Relaxed structures from a DFT study of Y on Pt's site at the top of the slip by 1/6[11-2] on (111) in Pt (Fm-3m)

They can include metastable forms and reference structures, such as a clean host or a free molecule. Learned potentials proposed many of the starting structures, and made any amorphous part.

A guest at one site (Pt119Y), relaxed in r2SCAN with the slip held:
120
Lattice="8.3613 -4.8274 0 0 9.6548 0 -0.1672 1.5126 22.8473" pbc="T T T"
Pt 5.574 -1.609 1.085
Pt 1.395 0.805 1.09
Pt 4.18 0.805 1.09
Pt 6.968 0.805 1.084
Pt 0.002 3.218 1.089
Pt 2.787 3.217 1.093
Pt 5.572 3.217 1.088
Pt 1.394 5.632 1.085
Pt 4.181 5.632 1.086
Pt 6.968 5.632 1.084
Pt 0 8.046 1.083
Pt 2.787 8.047 1.086
Pt 6.985 -0.813 3.347
Pt 6.951 4.014 3.345
Pt 2.787 6.455 3.347
Pt 4.185 -0.801 3.36
Pt 0.002 1.604 3.359
Pt 2.787 1.608 3.372
Pt 5.572 1.603 3.359
Pt 1.4 4.024 3.362
Pt 4.173 4.023 3.362
Pt 0 6.437 3.355
Pt 5.574 6.437 3.356
Pt 1.39 8.855 3.358
Pt 6.976 -2.419 5.627
Pt 2.787 0.001 5.644
Pt 5.596 -0.013 5.606
Pt 1.396 2.413 5.645
Pt 4.176 2.41 5.645
Pt 6.96 2.408 5.625
Pt 0.01 4.827 5.629
Pt 5.565 4.825 5.627
Pt 2.786 4.851 5.609
Pt 4.184 7.249 5.63
Pt 1.392 7.251 5.627
Pt -0.022 9.643 5.602
Pt 5.577 -1.603 7.893
Pt 1.386 0.798 7.91
Pt 4.185 0.799 7.913
Pt 6.968 0.805 7.888
Pt 0.009 3.217 7.913
Pt 2.786 3.223 7.915
Pt 5.565 3.214 7.905
Pt 1.398 5.63 7.894
Pt 4.179 5.632 7.891
Pt 6.967 5.633 7.888
Pt -0.002 8.047 7.887
Pt 2.789 8.051 7.911
Pt 4.21 -0.818 10.221
Pt 6.982 -0.806 10.199
Pt -0.054 1.592 10.206
Pt 5.62 1.603 10.201
Pt 6.957 4.015 10.187
Pt 1.395 4.056 10.227
Pt 4.198 4.064 10.204
Pt 0.009 6.426 10.188
Pt 5.567 6.449 10.189
Pt 2.794 6.45 10.2
Pt 1.355 8.814 10.203
Y 2.774 1.603 10.295
Pt 8.218 -1.72 12.546
Pt 5.371 3.101 12.537
Pt 8.168 3.116 12.534
Pt 6.783 5.515 12.535
Pt 2.619 7.977 12.543
Pt 5.431 -1.736 12.553
Pt 1.197 0.691 12.569
Pt 4.082 0.661 12.611
Pt 6.82 0.69 12.55
Pt 2.613 3.206 12.613
Pt 1.212 5.572 12.555
Pt 4.008 5.562 12.552
Pt 6.812 3.933 14.837
Pt 8.193 -3.302 14.857
Pt 4.008 -0.927 14.881
Pt 6.789 -0.893 14.851
Pt 2.619 1.512 14.854
Pt 5.411 1.526 14.872
Pt 8.191 1.522 14.855
Pt 1.202 3.934 14.884
Pt 4.027 3.923 14.874
Pt 2.62 6.326 14.852
Pt 5.414 6.332 14.855
Pt 1.236 8.746 14.856
Pt 6.799 -2.504 17.122
Pt 2.62 -0.098 17.128
Pt 5.402 -0.095 17.128
Pt 8.182 -0.089 17.132
Pt 1.225 2.318 17.131
Pt 4.01 2.315 17.133
Pt 6.803 2.327 17.122
Pt 2.619 4.726 17.133
Pt 5.417 4.729 17.124
Pt 8.202 4.735 17.114
Pt 1.23 7.139 17.122
Pt 4.015 7.13 17.131
Pt 5.407 -1.706 19.392
Pt 8.193 -1.704 19.396
Pt 1.227 0.708 19.392
Pt 4.011 0.708 19.396
Pt 6.798 0.711 19.392
Pt 2.618 3.121 19.401
Pt 5.408 3.123 19.394
Pt 8.196 3.123 19.385
Pt 1.226 5.535 19.397
Pt 4.015 5.532 19.396
Pt 6.804 5.536 19.387
Pt 2.62 7.945 19.393
Pt 8.193 -3.315 21.661
Pt 4.014 -0.902 21.661
Pt 6.801 -0.9 21.663
Pt 2.619 1.511 21.668
Pt 5.407 1.512 21.662
Pt 8.194 1.514 21.661
Pt 1.225 3.927 21.67
Pt 4.015 3.927 21.668
Pt 6.801 3.927 21.659
Pt 2.62 6.34 21.666
Pt 5.408 6.34 21.661
Pt 1.225 8.753 21.658

A guest at one site (Pt119Y), relaxed in r2SCAN with the slip held:
120
Lattice="8.3613 -4.8274 0 0 9.6548 0 -0.1672 1.5126 22.8473" pbc="T T T"
Pt 5.589 -1.617 1.07
Pt 1.394 0.803 1.098
Pt 4.179 0.8 1.083
Pt 6.968 0.805 1.078
Pt 0.005 3.219 1.084
Pt 2.782 3.218 1.084
Pt 5.559 3.21 1.069
Pt 1.394 5.648 1.07
Pt 4.18 5.632 1.079
Pt 6.969 5.628 1.084
Pt 2.79 8.05 1.083
Pt -0.004 8.05 1.083
Pt 4.204 -0.818 3.332
Pt 1.394 4.049 3.333
Pt 6.944 4.01 3.332
Pt 6.977 -0.807 3.354
Pt 0.002 1.608 3.371
Pt 2.785 1.608 3.37
Pt 5.568 1.602 3.354
Pt 4.171 4.021 3.354
Pt -0.003 6.446 3.353
Pt 2.789 6.446 3.354
Pt 5.58 6.43 3.355
Pt 1.394 8.852 3.371
Pt 6.968 -2.413 5.638
Pt 2.793 -0.005 5.635
Pt 5.57 0.001 5.623
Pt 1.392 2.421 5.637
Pt 4.18 2.414 5.635
Pt 6.973 2.417 5.621
Pt 0 4.824 5.624
Pt 2.787 4.822 5.624
Pt 5.579 4.829 5.623
Pt 1.394 7.241 5.637
Pt 4.177 7.243 5.623
Pt -0.006 9.653 5.636
Pt 5.563 -1.601 7.899
Pt 4.206 0.811 7.909
Pt 6.968 0.804 7.888
Pt -0.021 3.239 7.916
Pt 2.804 3.238 7.911
Pt 5.583 3.224 7.892
Pt 1.395 5.618 7.899
Pt 4.18 5.632 7.889
Pt 6.941 5.64 7.912
Pt -0.006 8.018 7.91
Pt 2.795 8.017 7.912
Y 1.397 0.806 8.005
Pt 4.151 -0.784 10.212
Pt 6.943 -0.796 10.213
Pt 5.615 1.626 10.197
Pt 1.396 3.986 10.215
Pt 4.214 4.048 10.2
Pt 6.988 4.034 10.204
Pt 0.002 6.396 10.207
Pt 2.781 6.41 10.213
Pt 5.539 6.458 10.205
Pt -0.07 1.63 10.275
Pt 2.871 1.657 10.27
Pt 1.377 8.781 10.273
Pt 5.428 -1.715 12.549
Pt 5.385 3.109 12.542
Pt 8.199 -1.672 12.584
Pt 1.228 0.709 12.557
Pt 4.011 0.685 12.577
Pt 6.793 0.72 12.553
Pt 2.598 3.131 12.581
Pt 8.183 3.126 12.561
Pt 4.019 5.522 12.554
Pt 6.798 5.525 12.562
Pt 1.228 5.558 12.551
Pt 2.652 7.936 12.581
Pt 8.195 -3.314 14.856
Pt 4.022 -0.907 14.866
Pt 6.8 -0.896 14.858
Pt 2.614 1.51 14.861
Pt 5.403 1.514 14.853
Pt 8.193 1.517 14.852
Pt 1.225 3.937 14.871
Pt 4.013 3.923 14.855
Pt 6.795 3.923 14.853
Pt 2.624 6.337 14.857
Pt 5.412 6.337 14.852
Pt 1.227 8.753 14.853
Pt 6.803 -2.51 17.122
Pt 2.617 -0.097 17.122
Pt 5.406 -0.097 17.12
Pt 8.193 -0.094 17.125
Pt 1.224 2.318 17.127
Pt 4.01 2.316 17.122
Pt 6.799 2.317 17.114
Pt 2.621 4.731 17.124
Pt 5.409 4.73 17.116
Pt 8.195 4.731 17.118
Pt 1.227 7.145 17.117
Pt 4.017 7.142 17.119
Pt 5.406 -1.705 19.385
Pt 8.192 -1.706 19.395
Pt 1.226 0.707 19.393
Pt 4.013 0.709 19.387
Pt 6.799 0.709 19.383
Pt 2.621 3.122 19.394
Pt 5.408 3.123 19.382
Pt 8.195 3.121 19.382
Pt 1.226 5.535 19.388
Pt 4.015 5.535 19.383
Pt 6.801 5.536 19.386
Pt 2.619 7.948 19.384
Pt 8.194 -3.314 21.663
Pt 4.013 -0.901 21.654
Pt 6.801 -0.901 21.659
Pt 2.619 1.513 21.663
Pt 5.407 1.514 21.653
Pt 8.194 1.512 21.654
Pt 1.226 3.924 21.663
Pt 4.013 3.926 21.657
Pt 6.801 3.927 21.652
Pt 2.621 6.339 21.654
Pt 5.407 6.341 21.654
Pt 1.226 8.754 21.657

A guest at one site (Pt119Y), relaxed in r2SCAN with the slip held:
120
Lattice="8.3613 -4.8274 0 0 9.6548 0 -0.1672 1.5126 22.8473" pbc="T T T"
Pt 5.583 -1.619 1.083
Pt 1.394 0.804 1.08
Pt 4.213 0.787 1.05
Pt 6.981 0.803 1.083
Pt 0.001 3.217 1.081
Pt 2.787 3.217 1.081
Pt 5.566 3.208 1.083
Pt 4.168 5.63 1.083
Pt 6.935 5.614 1.051
Pt 1.394 5.669 1.052
Pt -0.005 8.058 1.081
Pt 2.792 8.058 1.081
Pt -0.017 1.6 3.334
Pt 2.805 1.599 3.334
Pt 1.394 4.043 3.335
Pt 4.185 -0.806 3.358
Pt 6.974 -0.807 3.367
Pt 5.577 1.605 3.358
Pt 4.175 4.02 3.367
Pt 6.963 4.021 3.359
Pt 0.001 6.441 3.359
Pt 2.786 6.442 3.359
Pt 5.571 6.433 3.359
Pt 1.393 8.856 3.365
Pt 6.943 -2.414 5.641
Pt 2.799 -0.021 5.64
Pt 5.575 -0.001 5.641
Y 1.393 2.414 5.646
Pt 4.205 2.413 5.641
Pt 6.968 2.413 5.641
Pt -0.012 4.849 5.643
Pt 5.574 4.827 5.641
Pt 2.8 4.85 5.643
Pt 1.394 7.242 5.641
Pt 4.181 7.242 5.642
Pt -0.013 9.632 5.64
Pt 5.571 -1.606 7.921
Pt 1.396 0.782 7.944
Pt 4.176 0.807 7.911
Pt 6.963 0.807 7.922
Pt -0.017 3.231 7.948
Pt 2.802 3.228 7.949
Pt 5.576 3.221 7.92
Pt 1.394 5.628 7.914
Pt 4.184 5.632 7.921
Pt 6.973 5.635 7.909
Pt 0.001 8.041 7.921
Pt 2.787 8.04 7.921
Pt 4.151 -0.803 10.221
Pt 0.006 1.613 10.216
Pt 2.785 1.614 10.219
Pt 5.56 1.628 10.222
Pt 1.396 4.02 10.223
Pt 6.995 4.027 10.216
Pt -0.012 6.41 10.224
Pt 2.796 6.414 10.224
Pt 5.591 6.456 10.217
Pt 6.915 -0.781 10.256
Pt 4.235 4.053 10.253
Pt 1.389 8.796 10.255
Pt 6.8 5.537 12.549
Pt 5.406 -1.708 12.562
Pt 8.195 -1.705 12.552
Pt 1.23 0.709 12.55
Pt 4.016 0.706 12.553
Pt 6.799 0.714 12.572
Pt 2.619 3.12 12.553
Pt 5.406 3.121 12.569
Pt 8.193 3.124 12.563
Pt 1.223 5.537 12.558
Pt 4.009 5.535 12.572
Pt 2.624 7.945 12.571
Pt 8.195 -3.315 14.848
Pt 2.62 1.511 14.848
Pt 4.019 -0.902 14.853
Pt 6.807 -0.903 14.855
Pt 5.407 1.511 14.855
Pt 8.195 1.517 14.857
Pt 1.225 3.928 14.853
Pt 4.007 3.924 14.857
Pt 6.797 3.928 14.852
Pt 2.618 6.342 14.858
Pt 5.408 6.337 14.853
Pt 1.226 8.757 14.853
Pt 6.802 -2.511 17.114
Pt 2.62 -0.097 17.112
Pt 5.408 -0.097 17.113
Pt 8.194 -0.095 17.12
Pt 1.227 2.317 17.115
Pt 4.012 2.316 17.114
Pt 6.799 2.318 17.116
Pt 2.62 4.732 17.12
Pt 5.406 4.731 17.114
Pt 8.194 4.731 17.111
Pt 1.226 7.146 17.116
Pt 4.015 7.144 17.116
Pt 5.407 -1.705 19.379
Pt 8.195 -1.706 19.382
Pt 1.226 0.71 19.38
Pt 4.012 0.707 19.378
Pt 6.8 0.707 19.383
Pt 2.62 3.122 19.383
Pt 5.407 3.123 19.379
Pt 8.193 3.122 19.379
Pt 1.226 5.534 19.383
Pt 4.013 5.535 19.383
Pt 6.802 5.535 19.378
Pt 2.62 7.949 19.379
Pt 5.424 1.503 21.64
Pt 5.39 6.33 21.641
Pt 1.226 8.773 21.64
Pt 8.189 -3.311 21.651
Pt 4.014 -0.901 21.653
Pt 6.801 -0.907 21.652
Pt 2.625 1.516 21.651
Pt 8.2 1.515 21.652
Pt 1.226 3.925 21.657
Pt 4.013 3.921 21.652
Pt 6.8 3.927 21.653
Pt 2.614 6.342 21.652

A guest at one site (Pt119Y), relaxed in r2SCAN with the slip held:
120
Lattice="8.3613 -4.8274 0 0 9.6548 0 -0.1672 1.5126 22.8473" pbc="T T T"
Pt 5.578 -1.611 1.082
Pt 1.375 0.794 1.056
Pt 4.2 0.794 1.056
Pt 6.971 0.802 1.082
Pt 0.004 3.216 1.091
Pt 2.787 3.24 1.057
Pt 5.57 3.216 1.091
Pt 1.394 5.636 1.083
Pt 4.18 5.636 1.083
Pt 6.965 5.629 1.082
Pt -0.004 8.044 1.082
Pt 2.787 8.049 1.09
Pt 4.195 -0.828 3.368
Pt 6.969 -0.804 3.369
Pt -0.025 1.609 3.369
Y 2.787 1.608 3.362
Pt 5.599 1.608 3.368
Pt 1.381 4.047 3.37
Pt 4.192 4.046 3.37
Pt 6.967 4.023 3.369
Pt -0.001 6.437 3.37
Pt 2.787 6.438 3.371
Pt 5.575 6.437 3.37
Pt 1.38 8.827 3.369
Pt 5.571 0.002 5.643
Pt 2.787 4.824 5.645
Pt 0.003 9.656 5.643
Pt 6.967 -2.411 5.653
Pt 2.787 -0.019 5.673
Pt 1.378 2.422 5.674
Pt 4.196 2.423 5.673
Pt 6.968 2.416 5.652
Pt -0.002 4.828 5.653
Pt 5.577 4.829 5.653
Pt 1.394 7.238 5.653
Pt 4.181 7.238 5.653
Pt 5.564 -1.607 7.921
Pt 1.394 0.804 7.921
Pt 4.181 0.804 7.921
Pt 6.961 0.813 7.921
Pt 2.787 3.219 7.922
Pt 1.39 5.622 7.922
Pt 4.184 5.622 7.922
Pt 6.975 5.64 7.92
Pt 0.01 8.047 7.92
Pt -0.029 3.235 7.955
Pt 5.602 3.235 7.953
Pt 2.787 8.012 7.953
Pt 4.173 -0.807 10.222
Pt 6.949 -0.793 10.235
Pt 0.001 1.615 10.223
Pt 2.787 1.61 10.214
Pt 5.573 1.616 10.223
Pt 1.387 4.019 10.224
Pt 4.187 4.019 10.224
Pt 6.985 4.031 10.233
Pt 0.001 6.436 10.219
Pt 2.789 6.417 10.236
Pt 5.575 6.436 10.218
Pt 1.399 8.848 10.222
Pt 5.409 -1.706 12.552
Pt 8.197 -1.707 12.558
Pt 1.227 0.708 12.55
Pt 4.015 0.708 12.55
Pt 6.802 0.707 12.555
Pt 2.621 3.121 12.553
Pt 5.405 3.121 12.558
Pt 8.192 3.122 12.553
Pt 1.226 5.537 12.557
Pt 4.011 5.536 12.558
Pt 6.798 5.536 12.555
Pt 2.62 7.95 12.557
Pt 8.195 -3.316 14.847
Pt 4.014 -0.901 14.844
Pt 6.801 -0.901 14.847
Pt 2.62 1.511 14.848
Pt 5.407 1.512 14.847
Pt 8.194 1.513 14.845
Pt 6.8 3.927 14.846
Pt 2.619 6.341 14.849
Pt 5.407 6.34 14.845
Pt 1.226 8.755 14.845
Pt 1.226 3.926 14.851
Pt 4.013 3.926 14.851
Pt 6.8 -2.51 17.107
Pt 2.62 -0.094 17.109
Pt 5.406 -0.098 17.106
Pt 8.195 -0.097 17.109
Pt 1.227 2.318 17.111
Pt 4.013 2.318 17.111
Pt 6.801 2.317 17.106
Pt 2.62 4.73 17.11
Pt 5.406 4.73 17.109
Pt 8.195 4.73 17.106
Pt 1.226 7.144 17.106
Pt 4.014 7.144 17.106
Pt 5.407 -1.706 19.376
Pt 8.194 -1.711 19.376
Pt 1.222 0.712 19.375
Pt 4.018 0.712 19.375
Pt 6.816 0.698 19.363
Pt 2.62 3.121 19.382
Pt 5.407 3.117 19.375
Pt 8.194 3.122 19.376
Pt 1.231 5.537 19.375
Pt 4.009 5.537 19.375
Pt 6.785 5.526 19.364
Pt 2.62 7.968 19.363
Pt 8.163 -3.332 21.62
Pt 5.438 1.495 21.619
Pt 2.62 6.375 21.62
Pt 4.018 -0.891 21.652
Pt 6.808 -0.91 21.653
Pt 2.62 1.511 21.651
Pt 1.227 3.926 21.651
Pt 4.013 3.926 21.651
Pt 6.793 3.918 21.653
Pt -0.156 6.339 21.653
Pt 5.396 6.339 21.653
Pt 1.221 8.764 21.652

A guest at one site (Pt119Y), relaxed in r2SCAN with the slip held:
120
Lattice="8.3613 -4.8274 0 0 9.6548 0 -0.1672 1.5126 22.8473" pbc="T T T"
Pt 5.574 -1.609 1.093
Pt 8.348 -1.586 1.095
Y 1.394 0.806 1.091
Pt 4.207 0.804 1.093
Pt 6.967 0.804 1.093
Pt 2.8 3.242 1.095
Pt 5.574 3.218 1.093
Pt 8.348 3.195 1.092
Pt 1.394 5.632 1.094
Pt 4.181 5.632 1.094
Pt 6.942 5.631 1.094
Pt 2.8 8.022 1.092
Pt 4.177 -0.802 3.371
Pt 6.965 -0.803 3.381
Pt -0.017 1.618 3.403
Pt 2.804 1.618 3.403
Pt 5.576 1.612 3.379
Pt 1.394 4.02 3.373
Pt 4.184 4.025 3.38
Pt 6.971 4.024 3.371
Pt 0 6.433 3.381
Pt 2.788 6.434 3.381
Pt 5.573 6.439 3.38
Pt 1.393 8.829 3.402
Pt 6.939 -2.396 5.684
Pt 2.786 0 5.654
Pt 5.566 0.009 5.652
Pt 1.393 2.413 5.654
Pt 4.209 2.431 5.684
Pt 6.978 2.416 5.652
Pt -0.004 4.817 5.654
Pt 2.791 4.817 5.653
Pt 5.582 4.837 5.652
Pt 1.394 7.205 5.684
Pt 4.171 7.243 5.652
Pt 0.001 9.654 5.654
Pt 5.557 -1.599 7.934
Pt 1.394 0.806 7.918
Pt 4.179 0.81 7.922
Pt 6.968 0.804 7.92
Pt -0.005 3.214 7.924
Pt 2.792 3.214 7.924
Pt 5.591 3.228 7.932
Pt 1.393 5.612 7.934
Pt 4.181 5.632 7.92
Pt 6.969 5.638 7.922
Pt 0.006 8.044 7.921
Pt 2.781 8.043 7.922
Pt 4.18 -0.804 10.214
Pt 6.967 -0.806 10.22
Pt -0.001 1.609 10.218
Pt 2.788 1.611 10.217
Pt 5.576 1.607 10.216
Pt 1.395 4.023 10.218
Pt 4.182 4.023 10.219
Pt 6.968 4.021 10.214
Pt 0 6.436 10.217
Pt 2.787 6.436 10.217
Pt 5.573 6.435 10.217
Pt 1.393 8.854 10.215
Pt 5.409 -1.706 12.546
Pt 4.015 0.707 12.544
Pt 6.802 0.71 12.548
Pt 5.405 3.122 12.546
Pt 8.193 3.123 12.544
Pt 1.226 5.537 12.549
Pt 4.012 5.536 12.548
Pt 6.799 5.535 12.545
Pt 2.621 7.95 12.544
Pt 8.195 -1.706 12.551
Pt 1.226 0.705 12.551
Pt 2.618 3.121 12.55
Pt 8.195 -3.315 14.842
Pt 4.014 -0.902 14.837
Pt 6.803 -0.902 14.841
Pt 2.619 1.512 14.842
Pt 5.406 1.513 14.837
Pt 8.193 1.513 14.839
Pt 1.226 3.926 14.843
Pt 4.01 3.925 14.84
Pt 6.801 3.926 14.837
Pt 2.621 6.341 14.839
Pt 5.408 6.34 14.838
Pt 1.226 8.755 14.84
Pt 6.801 -2.516 17.103
Pt 2.624 -0.093 17.103
Pt 5.423 -0.107 17.091
Pt 8.199 -0.094 17.103
Pt 1.226 2.317 17.11
Pt 4.013 2.312 17.102
Pt 6.8 2.317 17.103
Pt 2.615 4.733 17.103
Pt 5.391 4.721 17.091
Pt 8.19 4.735 17.103
Pt 4.014 7.144 17.104
Pt 1.226 7.164 17.09
Pt 4.043 0.691 19.344
Pt 6.771 5.518 19.344
Pt 1.226 5.571 19.344
Pt 5.414 -1.715 19.377
Pt 8.194 -1.705 19.376
Pt 1.226 0.708 19.376
Pt 6.811 0.706 19.376
Pt 2.62 3.122 19.376
Pt 5.4 3.113 19.376
Pt 8.19 3.132 19.376
Pt 4.003 5.533 19.376
Pt 2.624 7.959 19.376
Pt 8.176 -3.326 21.629
Pt 2.638 1.501 21.629
Pt 1.226 3.946 21.628
Pt 4.017 -0.902 21.652
Pt 6.805 -0.903 21.662
Pt 5.41 1.511 21.652
Pt 8.194 1.516 21.652
Pt 4.009 3.925 21.661
Pt 6.797 3.925 21.652
Pt 2.62 6.344 21.652
Pt 5.405 6.338 21.652
Pt 1.226 8.757 21.66
